Fe₄P₅O₁₃ (P1̄) by DFT-HSE06 (remark: not the ground state; doubtful: the cells may be in different spin or electronic states, so their differences needn't come from the stated change) → net moment 0.82 μB per atom
NaBiTi₂O₆ (sodium bismuth titanate) (P4mm) by MACE-MPA-0 (machine-learned potential) (remark: doubtful: it relaxed to a cell whose proportions differ from the given one's by over 8%) → lowest optical phonon at the zone centre (negative if imaginary) 88.05 cm⁻¹
SiH₈ (I4̄m2), at 1 GPa by MS1 (remark: doubtful) → mean electron mass 0.78 electron masses
TiMnIrNi (P42/mmc), on the lattice of TiMnIrRu by HSE03 → net moment 1.50 μB per atom